Crystal, Symmetry, System, Theory, Result, measured
tetragonal TiTaMo, "I4mm, no. 107", -, r2SCAN+rVV10, density 10.85 g/cm^3; decomposition energy (negative if stable) 69 meV per atom; cohesive energy 6.48 eV/atom; total density of states (TDOS) at EF 1.35 per eV per atom, -
rhombohedral Mn₂FeTaO₆, "R3, no. 146", -, r2SCAN+U, density 6.59 g/cm^3; decomposition energy (negative if stable) 29 meV per atom, -
tetragonal Sc₂TiN₃, "I4/mmm, no. 139", -, r2SCAN+rVV10, density 4.70 g/cm^3; decomposition energy (negative if stable) 23 meV per atom; cohesive energy 6.78 eV/atom; total density of states (TDOS) at EF 0.22 per eV per atom, -
InTi3N2, P63/mmc, -, r²SCAN, density 6.26 g/cm^3; decomposition energy (negative if stable) 19 meV per atom; cohesive energy 5.78 eV/atom; total density of states (TDOS) at EF 0.54 per eV per atom, -
tetragonal BaY₂PtO₅, "P4/mbm, no. 127", -, r²SCAN, density 7.77 g/cm^3; decomposition energy (negative if stable) 10 meV per atom; cohesive energy 6.29 eV/atom, -
Ho2W2C3, C2/m, -, r²SCAN, density 11.98 g/cm^3; decomposition energy (negative if stable) -31 meV per atom; total density of states (TDOS) at EF 0.21 per eV per atom, -
monoclinic Ag₂MgGeO₄, "Pc, no. 7", -, r²SCAN, density 5.67 g/cm^3; decomposition energy (negative if stable) 39 meV per atom; cohesive energy 4.32 eV/atom, -
orthorhombic CaPtZn₂, "Cmcm, no. 63", -, r²SCAN, density 8.05 g/cm^3; decomposition energy (negative if stable) 26 meV per atom; cohesive energy 3.33 eV/atom; total density of states (TDOS) at EF 0.496 per eV per atom, -
monoclinic VB₂O₄, "C2/c, no. 15", -, r2SCAN+U, density 4.04 g/cm^3; decomposition energy (negative if stable) -21 meV per atom, -
LaHg2, P6/mmm, -, rev-vdW-DF2, density 11.50 g/cm^3; decomposition energy (negative if stable) -16 meV per atom; total density of states (TDOS) at EF 0.74 per eV per atom, -
tetragonal Ba₁₁(CN₂)₂N₆, "P4₂nm, no. 102", -, GGA-PBEsol, density 5.31 g/cm^3; decomposition energy (negative if stable) 48 meV per atom, -
Ti4S, P2/c, -, r²SCAN, density 4.32 g/cm^3; decomposition energy (negative if stable) 171 meV per atom; cohesive energy 4.90 eV/atom; total density of states (TDOS) at EF 0.75 per eV per atom, -
Sc8O3N2, C2/m, no spin, r²SCAN, density 3.93 g/cm^3; cohesive energy 5.91 eV/atom; total density of states (TDOS) at EF 0.628 per eV per atom, -
monoclinic Li₂Pd₃Pt, "C2/m, no. 12", -, r²SCAN, density 10.31 g/cm^3; decomposition energy (negative if stable) 39 meV per atom; cohesive energy 3.88 eV/atom; total density of states (TDOS) at EF 0.70 per eV per atom, -
tetragonal Mn₃Co₄Ge, "I4/mmm, no. 139", -, r²SCAN, density 8.55 g/cm^3; decomposition energy (negative if stable) 37 meV per atom; cohesive energy 4.25 eV/atom; total density of states (TDOS) at EF 0.63 per eV per atom, -
orthorhombic HfCoAl₂, "Cmcm, no. 63", -, r²SCAN, density 7.93 g/cm^3; decomposition energy (negative if stable) 20 meV per atom; cohesive energy 5.08 eV/atom; total density of states (TDOS) at EF 0.45 per eV per atom, -
hexagonal Sr₅Nb₃O₁₃, "P6₃/m, no. 176", -, r²SCAN, density 4.31 g/cm^3; decomposition energy (negative if stable) 82 meV per atom; cohesive energy 6.15 eV/atom, -
triclinic Tm₁₃In₂, "P1̄, no. 2", -, r2SCAN+rVV10, density 9.41 g/cm^3; total density of states (TDOS) at EF 0.89 per eV per atom, -
AgZnGaTe3, I-42d, -, r2SCAN+rVV10, density 5.88 g/cm^3; decomposition energy (negative if stable) 10 meV per atom; cohesive energy 2.94 eV/atom, -
monoclinic Sc₃Au₄Al₇, "C2/m, no. 12", -, r²SCAN, density 7.43 g/cm^3; decomposition energy (negative if stable) 7 meV per atom; cohesive energy 4.30 eV/atom; total density of states (TDOS) at EF 0.32 per eV per atom, -
tetragonal Mg₆VO₈, "I4/mmm, no. 139", -, r2SCAN+U, density 3.64 g/cm^3; decomposition energy (negative if stable) 25 meV per atom, -
orthorhombic Zr₂Pd₃P₃, "Pnma, no. 62", -, r²SCAN, density 7.56 g/cm^3; decomposition energy (negative if stable) 42 meV per atom; cohesive energy 5.22 eV/atom; total density of states (TDOS) at EF 0.43 per eV per atom, -
orthorhombic Y₂ZnTe, "Cmcm, no. 63", -, optB86b-vdW, density 5.91 g/cm^3; decomposition energy (negative if stable) 21 meV per atom; total density of states (TDOS) at EF 0.85 per eV per atom, -
ilmenite-type MgGeO3, R-3, -, optB86b-vdW, density 4.87 g/cm^3; decomposition energy (negative if stable) -9 meV per atom, density 4.97 g/cm³ (ilmenite)